According to TASK, an N vacancy near the interface of HfO2 on GaN(0001) (6.2 Å into the GaN from interface 2, the N face, (000-1), of GaN against HfO2, at a site bonded to 4 Ga) (remark: one site in one model; shallow levels aren't counted) has a stable charge with the Fermi level at the VBM of GaN of 3 e and a stable charge with the Fermi level at the CBM of GaN of -1 e.

At the HISS level, an N dangling bond (backed by two Si) with O in place of the N near the interface of Si3N4 on the polar faces of GaN (2.5 Å into the amorphous Si3N4 from interface 2, the N face, (000-1), of GaN against Si3N4) (remark: one site in one model; shallow levels aren't counted; its depth differs with its charge) shows a stable charge with the Fermi level at the VBM of GaN of 2 e and a stable charge with the Fermi level at the CBM of GaN of 0.00 e.

According to hybrid DFT (HSE06), a missing nitrogen atom with 2 added hydrogen atoms near the GaN(0001)/Al2O3 interface (4.1 Å into the GaN from interface 1, the Ga face, (0001), of GaN against Al2O3) (remark: one site in one model; shallow levels aren't counted) has a stable charge with the Fermi level at the VBM of GaN of 3 e and a stable charge with the Fermi level at the CBM of GaN of -1 e.

According to hybrid DFT (HSE06), C on N's site with added H near the interface of SiO2 on the polar faces of GaN (3.9 Å into the GaN from interface 1, the Ga face, (0001), of GaN against SiO2) (remark: one site in one model; shallow levels aren't counted) has a stable charge with the Fermi level at the VBM of GaN of 1 e and a stable charge with the Fermi level at the CBM of GaN of 0.00 e.

According to HISS, an N vacancy near the interface of Al2SiO5 on GaN(0001) (1.5 Å into the GaN from interface 1, the Ga face, (0001), of GaN against Al2SiO5, at a site bonded to 4 Ga) (remark: one site in one model; shallow levels aren't counted; the defect moves or rebonds away from this site; includes a wider rearrangement of the stack) has a stable charge with the Fermi level at the VBM of GaN of 3 e and a stable charge with the Fermi level at the CBM of GaN of -1 e.

According to hybrid DFT (HSE06), substitutional Mg on the Ga site near the interface of Al0.25Ga0.75N grown pseudomorphically on GaN(0001) (3.7 Å into the GaN from interface 1, the Ga face, (0001), of GaN against Al0.25Ga0.75N) (remark: one site in one model; shallow levels aren't counted) has a stable charge with the Fermi level at the VBM of GaN of 0.00 e and a stable charge with the Fermi level at the CBM of GaN of -1 e.